Computed values

Ta substituted at the Hf position in non-crystalline Hf₄₁Si₁₁N₄₈, averaged over sites / PBEsol on r2SCAN geometries (remark: not checked against measurements; a learned potential made the glass; the electronic state varies in some hops; sites were chosen for an easy hop of the host's atom) / vacancy-mediated migration barrier into an adjacent Hf vacancy 1.93 eV / vacancy-hop activation energy relative to Hf self-diffusion (migration barrier difference minus binding energy) 0.26 eV
aluminum nitride (AlN), (Ca_Al + Si_Al) complex, C1 geometry, q = 0 / r²SCAN / mean separation of the defect's silicon atom from 2 neighbouring nitrogen atoms 1.743 Å / total spin magnetic moment 0 Bohr magnetons
amorphous In-Zn oxide (In:Zn = 2:1), In atom (bonded to 6 O at 2.13 to 2.37 Å), defect-free, quenched sample 8 / r²SCAN (remark: such values missed their lab check, which had only other elements; a learned potential made the glass) / C_Q (e²qQ/h) of ¹¹⁵In 156 MHz / quadrupole asymmetry parameter η 0.79
alpha-quartz silica, (v_Si + Hᵢ) complex, most stable geometry for each charge state / r²SCAN (remark: depends on the cell's size; not checked against measurements) / relaxation volume for q = -1, EF at the VBM -31.4 Å^3 / V_rel (q = -1, EF = CBM) -46.3 Å^3 / ∂E^f/∂ε_biax, (001) plane, tensile ε > 0, q = -1, EF = VBM 50 meV/% / strain derivative of the defect formation energy for uniaxial stress along [100] (tensile strain positive), charge state -1, EF at the VBM, minimum over defect orientations -54 meV/% / strain coefficient of the formation energy (tension positive) for uniaxial loading along [100] with free lateral relaxation, most positive over orientations, charge -1, Fermi level at EV 62 meV/%
tantalum (Ta) (Im-3m), Sb solute substituting for Ta at the 71° mixed dislocation with Burgers vector 1/2⟨111⟩, dislocation with b = 1/2⟨111⟩ lying along ⟨111⟩ in the (110) slip plane, defect–image distance 8.5 Å along the line / GGA-PBEsol (remark: the same calculation in r2SCAN missed its lab check) / defect–dislocation binding energy, positive for attraction 0.25 eV
hydroxylated monoclinic ZrO₂ (-111) facet with 4.5 μ-OH groups per nm², surface Zr atom (bonded to 6 O, and to O of the adsorbate; 1.8 Å below the adsorbate-free surface's top heavy atom) beside the adsorbed product of the step O-Zr(C5H5)(NMe2)2* + O3 → O-Zr(C5H5)(NMe2)(NMeCH2-OOOH)* (earlier: ZrCp(NMe2)3 binds at O-H and loses NMe2 as HNMe2), adsorption density 0.75 nm⁻² / HSE06 ΔSCF on r2SCAN+rVV10 geometries (remark: its lab check passed, but had no case like this; its calibration, in a metal, may not carry over; the product may have lower forms; less sure for a transition metal in a compound) / binding energy Eb of the zirconium 3d5/2 level with respect to the vacuum level of the surface without adsorbates (calibrated to one measured line) 186.39 eV
SnF₄(s) (I4/mmm), etch reaction SnF4(s) + 3 CH3OH(g) → SnF(OCH3)3(g) + 3 HF(g) / ωB97M-V//r2SCAN+rVV10 (remark: only r2SCAN+rVV10 has a lab check's verdict) / ΔE_overall per atom removed 2.76 eV
bare GaAs(110), Ru atom (bonded to 4 O, and to As of the surface) of intact adsorbed RuO4, coverage 0.74 per nm² / HSE06 ΔSCF on r2SCAN+rVV10 geometries (remark: its lab check passed, but had no case like this; partly dissociated, with a bond stretched by over 18%; its calibration, in a metal, may not carry over; a bond of the surface opens; less sure, as electrons probably drifted into a level that the hole pulls down; functionals disagree widely; less sure for a transition metal in a compound) / binding energy Eb of the ruthenium 3d5/2 level with respect to the vacuum level of the surface without adsorbates (calibrated to one measured line) 288.80 eV